First-principles data

FrInTe₂ [P6₃/mmc, no. 194] / LDA / bulk modulus 32 GPa
Cu₄PtTa [F4̄3m, no. 216] / PET-OMat-S (machine-learned potential) / bulk modulus 182 GPa
GeHfSe₄ [I4₁/a, no. 88] / PBEsol / bulk modulus 80 GPa
InMgPt₂ [Cmcm, no. 63] / PBEsol / bulk modulus 153 GPa
Au₃CaSi₆Sr₂ [C2/m, no. 12] / HSE06 / bulk modulus 74 GPa
Mg3Te2Cl2 [I213] / PBEsol+D3 / bulk modulus 40 GPa
BaLuP₂Pd₂ [P3̄m1, no. 164] / PET-OMat-S (machine-learned potential) / bulk modulus 87 GPa
IrRu₅ [P6̄2m, no. 189] / HSE06 / bulk modulus 375 GPa
AuIn₃Pd₂ [P4/mmm, no. 123] / PET-MAD-S 1.6 (machine-learned potential) / bulk modulus 107 GPa
Ir₂LaNbTa [I4̄m2, no. 119] / HSE06 / bulk modulus 162 GPa
CaIn₄La [Imm2, no. 44] / HSE06 / bulk modulus 49 GPa
BaCa₃CdTe₅ [Cm, no. 8] / r2SCAN / bulk modulus 34 GPa
Ag2RaSiS4 [I-42m] / PBEsol / bulk modulus 57 GPa
CdZn5SSe5 [Cm] / PET-OMAD-S (machine-learned potential) / bulk modulus 61 GPa
Ba₂Br₆KTl [R3, no. 146] / PBEsol / bulk modulus 16 GPa
AgHgMg₂Zn₂ [C2/m, no. 12] / HSE06 / bulk modulus 68 GPa
Cd₂InO₆Sb [R3, no. 146] / PET-OMat-S (machine-learned potential) / bulk modulus 138 GPa
Li₃Lu₂S₆Sc [P3̄1m, no. 162] / PBEsol / bulk modulus 53 GPa
K₆OTe₂ [Fm3̄m, no. 225] / PBEsol / bulk modulus 14 GPa
Ca₂MgS₃ [Immm, no. 71] / MACE-MPA-0 (machine-learned potential) / bulk modulus 60 GPa
Mo₂Ti₃ [R3̄m, no. 166] / HSE06 / bulk modulus 166 GPa
GaN₄Sc₂Y [C2/m, no. 12] / PBEsol / bulk modulus 192 GPa
BiBr₂Ca₄P [P2/m, no. 10] / PBEsol / bulk modulus 32 GPa
NiRu₂Ti [P4/mmm, no. 123] / MACE-MPA-0 (machine-learned potential) / bulk modulus 199 GPa
Mg₃Pd₂ [P3̄m1, no. 164] / HSE06 / bulk modulus 71 GPa
Sc3ZnN [Pm-3m] / PET-OMAD-S (machine-learned potential) / bulk modulus 113 GPa
Ti2IrRhSb2 [P-4m2] / PET-OMAD-S (machine-learned potential) / bulk modulus 140 GPa
C₃NbTaTi [P4mm, no. 99] / PET-OMat-S (machine-learned potential) / bulk modulus 284 GPa
AsInSeZn [R3m, no. 160] / PBEsol / bulk modulus 58 GPa
Cd₃LiO₄Rb [Cm, no. 8] / PBEsol / bulk modulus 74 GPa
Al₃RhSn₂Y₃ [P6̄2m, no. 189] / HSE06 / bulk modulus 87 GPa
ordered IrGa₀.₅Al₀.₅ [P4/mmm, no. 123] / PBEsol / bulk modulus 249 GPa